DFT results

Formula, System, Theory, Remark, Result
acid hydrolysis of the Si–N bond in the silicon nitride cluster model Si(NHSiH3)2(OH)-NHSiH3 by H3O⁺ in aqueous solution, "3 additional explicit water molecules, 1 M etchant, associative mechanism", PBE0-D3(BJ)/SMD//B3LYP-D4, this method missed its lab check; ωB97M-V's Si-N barriers are far below those from measured etch rates, maximum Gibbs energy rise from the reactants or any minimum to a later transition state at 25 °C 54.7 kJ mol⁻¹; log10 of the Eyring rate constant per bond (s⁻¹) at 25 °C and 1 M etchant 3.2
the aqueous oxidation of the Si-Si bond of SiF3-SiH3 (a cluster model of silicon) by peracetic acid, "3 further explicit waters, etchant at 1 mol/L, multistep oxidation", r²SCAN-D4/SMD//B3LYP-D4, this method missed its lab check, maximum Gibbs energy rise from the reactants or any minimum to a later transition state at 25 °C 27.9 kJ mol⁻¹; log10 of the Eyring rate constant per bond (s⁻¹) at 25 °C and 1 M etchant 7.9
wet-etch reaction in which aqueous HF2⁻ breaks the Si-Si bond of silicon modeled as a Si(OH)2F-SiH3 cluster, "3 additional explicit water molecules, 1 M etchant, associative mechanism", DLPNO-CCSD(T)/CBS//B3LYP-D4 plus ωB97M-V/SMD solvation, this method missed its lab check, maximum Gibbs energy rise from the reactants or any minimum to a later transition state at 25 °C 68.8 kJ mol⁻¹; log10 of the Eyring rate constant per bond (s⁻¹) at 25 °C and 1 M etchant 0.7
"the aqueous cleavage of the Si-C bond of Si(OH)3-CH2OH (a cluster model of a low-k film, as made or after a plasma) by OH⁻", "3 further explicit waters, etchant at 1 mol/L, associative path", DLPNO-CCSD(T)/CBS//B3LYP-D4 plus ωB97M-V/SMD solvation, this method missed its lab check, maximum Gibbs energy rise from the reactants or any minimum to a later transition state at 25 °C 113.6 kJ mol⁻¹; log10 of the Eyring rate constant per bond (s⁻¹) at 25 °C and 1 M etchant -7.1
Ge-H cleavage by OH⁻(aq) in GeH3-H, "3 additional explicit water molecules, 1 M etchant, associative mechanism", LC-ωPBE-D3(BJ)/SMD//B3LYP-D4, "this method missed its lab check; rough, as its top isn't a saddle; ωB97M-V's barriers for Ge and SiGe are far above those from measured etch rates", maximum Gibbs energy rise from the reactants or any minimum to a later transition state at 25 °C 124.5 kJ mol⁻¹; log10 of the Eyring rate constant per bond (s⁻¹) at 25 °C and 1 M etchant -9.0
aqueous cleavage of the Ge-S bond of Ge(OH)3-SGeH3 (a cluster model of sulfur-passivated germanium) by H3PO4, "3 extra explicit H2O, [etchant] = 1 M, second alternative to the lowest path found, associative", LC-ωPBE-D3(BJ)/SMD//B3LYP-D4, this method missed its lab check, maximum Gibbs energy rise from the reactants or any minimum to a later transition state at 25 °C 95.9 kJ mol⁻¹
aqueous cleavage of the Si-O bond of Si(CH3)3-OSi(CH3)2(OSi(CH3)3) by acid hydrolysis with H3O⁺, "microsolvated by 3 additional H2O, c(etchant) = 1 mol/L, direct path without an adduct", ωB97M-V/SMD//B3LYP-D4, "this method missed its lab check; probably too high, as the hydronium must stay beside the bond", "maximum Gibbs energy rise from the reactants or any minimum to a later transition state at 25 °C 84.2 kJ mol⁻¹; log10 of the Eyring rate constant per bond (s⁻¹) at 25 °C and 1 M etchant -2.0; common logarithm of the per-bond second-order rate constant k_2 in L mol⁻¹ s⁻¹ (Eyring theory, 25 °C, infinite dilution) -2.0"
aqueous cleavage of the B-O bond of [B(OH)2F-OSiH3]⁻ (a cluster model of borosilicate glass) by water, "3 further explicit waters, in pure water, dissociative path", LC-ωPBE-D3(BJ)/SMD//B3LYP-D4, this method missed its lab check, "maximum Gibbs energy rise from the reactants or any minimum to a later transition state at 25 °C 72.1 kJ mol⁻¹; log10 k (Eyring, per bond, k in s⁻¹, 25 °C, pure water) 0.2"
the aqueous cleavage of the Ge-Ge bond of GeH3-GeH3 (a cluster model of germanium) by OH⁻, "3 further explicit waters, etchant at 1 mol/L, direct path with no adduct", ωB97M-V/SMD//B3LYP-D4, this method missed its lab check; ωB97M-V's barriers for Ge and SiGe are far above those from measured etch rates, "maximum Gibbs energy rise from the reactants or any minimum to a later transition state at 25 °C 104.8 kJ mol⁻¹; log10 of the Eyring rate constant per bond (s⁻¹) at 25 °C and 1 M etchant -5.6; common logarithm of the per-bond second-order rate constant k_2 in L mol⁻¹ s⁻¹ (Eyring theory, 25 °C, infinite dilution) -5.6"
the aqueous oxidation of the Ge-H bond of GeF3-H by HO2⁻, "3 further explicit waters, etchant at 1 mol/L, an alternative to the lowest path found, multistep oxidation", r²SCAN-D4/SMD//B3LYP-D4, "this method missed its lab check; rough, as a constrained structure stands in for a saddle; ωB97M-V's barriers for Ge and SiGe are far above those from measured etch rates", maximum Gibbs energy rise from the reactants or any minimum to a later transition state at 25 °C 79.9 kJ mol⁻¹
wet-chemical oxidation of SiGe by aqueous peracetic acid as modeled at the Si-H bond of the Si(GeH3)(SiH3)(OH)-H cluster, "+3 explicit H₂O, c(etchant) = 1 mol/L, stepwise oxidation, alternative to the most favorable path found", ωB97M-V/C-PCM//B3LYP-D4, this method missed its lab check, maximum Gibbs energy rise from the reactants or any minimum to a later transition state at 25 °C 119.4 kJ mol⁻¹
aqueous Si-C hydrolysis of low-k OSG (cluster model Si(OSiH3)(OH)2-CH3), "microsolvated by 3 additional waters, in pure water, associative channel", PBE0-D3(BJ)/SMD//B3LYP-D4, this method missed its lab check; a lower path may exist, "maximum Gibbs energy rise from the reactants or any minimum to a later transition state at 25 °C 193.4 kJ mol⁻¹; log10 k (Eyring, per bond, k in s⁻¹, 25 °C, pure water) -21.1"
neutral Si–N hydrolysis of Si(NHSiH3)2F-NHSiH3 (Si3N4 cluster model) in water, "3 additional explicit water molecules, pure water, associative pathway, not the lowest one found", ωB97M-V/SMD//B3LYP-D4, this method missed its lab check; ωB97M-V's Si-N barriers are far below those from measured etch rates, maximum Gibbs energy rise from the reactants or any minimum to a later transition state at 25 °C 70.5 kJ mol⁻¹
aqueous reaction between the HF2⁻ anion and Si(SiH3)3-H (a cluster analogue of silicon) that breaks the Si–H bond, "3 additional explicit water molecules, 1 M etchant, associative mechanism", LC-ωPBE-D3(BJ)/SMD//B3LYP-D4, this method missed its lab check, maximum Gibbs energy rise from the reactants or any minimum to a later transition state at 25 °C 89.1 kJ mol⁻¹; log10 of the Eyring rate constant per bond (s⁻¹) at 25 °C and 1 M etchant -2.8
the aqueous cleavage of the Ge-O bond of GeH(GeH3)2-OH (a cluster model of germanium) by HCl, "3 further explicit waters, etchant at 1 mol/L, its parts already together, associative path", r²SCAN-D4/SMD//B3LYP-D4, this method missed its lab check, maximum Gibbs energy rise from the reactants or any minimum to a later transition state at 25 °C 21.6 kJ mol⁻¹; log10 of the per-bond transition state theory rate in s⁻¹ at 25 °C with 1 M preformed etchant complex 9.0
oxidative attack of aqueous H2O2 on the Si–Ge bond of the Si(OSiH3)2(GeH3)-GeH3 cluster used to model SiGe below its native oxide, "3 additional explicit water molecules, 1 M etchant, stepwise oxidation", ωB97M-V/SMD//B3LYP-D4, this method missed its lab check; ωB97M-V's barriers for Ge and SiGe are far above those from measured etch rates, "maximum Gibbs energy rise from the reactants or any minimum to a later transition state at 25 °C 102.8 kJ mol⁻¹; log10 of the Eyring rate constant per bond (s⁻¹) at 25 °C and 1 M etchant -5.2; common logarithm of the per-bond second-order rate constant k_2 in L mol⁻¹ s⁻¹ (Eyring theory, 25 °C, infinite dilution) -5.2"
Si–O bond cleavage in the silicon oxynitride cluster model Si(NHSiH3)(OSiH3)(OH)-OSiH3 by HF in aqueous solution, "3 additional explicit water molecules, 1 M etchant, associative mechanism", PBE0-D3(BJ)/SMD//B3LYP-D4, this method missed its lab check, maximum Gibbs energy rise from the reactants or any minimum to a later transition state at 25 °C 57.3 kJ mol⁻¹; log10 of the Eyring rate constant per bond (s⁻¹) at 25 °C and 1 M etchant 2.7
hydrolytic cleavage of the silicon–oxygen bond of the SiO2 model compound Si(OH)3-OSiH3 by H2O in an aqueous medium, "microsolvated by 3 additional waters, in pure water, associative channel", LC-ωPBE-D3(BJ)/SMD//B3LYP-D4, this method missed its lab check, "maximum Gibbs energy rise from the reactants or any minimum to a later transition state at 25 °C 84.4 kJ mol⁻¹; log10 k (Eyring, per bond, k in s⁻¹, 25 °C, pure water) -2.0"
aqueous cleavage of the Si-O bond of SiF2-O in the ring SiF2O(SiH2O)4 (a cluster model of SiO2) by HF, "3 additional explicit water molecules, 1 M etchant, associative mechanism", ωB97M-V/SMD//B3LYP-D4, this method missed its lab check, "maximum Gibbs energy rise from the reactants or any minimum to a later transition state at 25 °C 42.0 kJ mol⁻¹; log10 of the Eyring rate constant per bond (s⁻¹) at 25 °C and 1 M etchant 5.4; common logarithm of the per-bond second-order rate constant k_2 in L mol⁻¹ s⁻¹ (Eyring theory, 25 °C, infinite dilution) 5.4"
"Si nitride Si-N bond cleavage by H2F3⁻ (Si(OH)3-NH2 cluster, aqueous phase)", "3 additional explicit water molecules, 1 M etchant, associative mechanism", ωB97M-V/SMD//B3LYP-D4, this method missed its lab check; ωB97M-V's Si-N barriers are far below those from measured etch rates, maximum Gibbs energy rise from the reactants or any minimum to a later transition state at 25 °C 20.4 kJ mol⁻¹; log10 of the Eyring rate constant per bond (s⁻¹) at 25 °C and 1 M etchant 9.2
reaction of aqueous HF with Si(SiH3)(OH)2-H (a cluster model of silicon) that breaks the Si-H bond, "microsolvated by 3 extra waters, 1 mol/L etchant, associative route, not the most favorable path found", r²SCAN-D4/SMD//B3LYP-D4, this method missed its lab check, maximum Gibbs energy rise from the reactants or any minimum to a later transition state at 25 °C 46.4 kJ mol⁻¹
aqueous cleavage of the Si-N bond of Si(NH2)2F-NHSiH3 (a cluster model of silicon nitride) by H2O2 (keeping its O-O bond), "microsolvated by 3 extra waters, 1 mol/L etchant, associative route, not the most favorable path found", r²SCAN-D4/SMD//B3LYP-D4, this method missed its lab check; a structure keeps a stray imaginary mode; ωB97M-V's Si-N barriers are far below those from measured etch rates, maximum Gibbs energy rise from the reactants or any minimum to a later transition state at 25 °C 40.0 kJ mol⁻¹
the aqueous cleavage of the Si-H bond of Si(AsH2)(SiH3)(OH)-H (a cluster model of silicon with arsenic) by water, "3 further explicit waters, in pure water, associative path", ωB97M-V/SMD//B3LYP-D4, this method missed its lab check, "maximum Gibbs energy rise from the reactants or any minimum to a later transition state at 25 °C 101.5 kJ mol⁻¹; log10 k (Eyring, per bond, k in s⁻¹, 25 °C, pure water) -5.0"
Si–H bond-breaking reaction of the model silicon cluster Si(SiH3)2F-H with water in the aqueous phase, "microsolvated by 3 additional waters, in pure water, associative channel", PBE0-D3(BJ)/SMD//B3LYP-D4, this method missed its lab check, "maximum Gibbs energy rise from the reactants or any minimum to a later transition state at 25 °C 64.2 kJ mol⁻¹; log10 k (Eyring, per bond, k in s⁻¹, 25 °C, pure water) 1.5"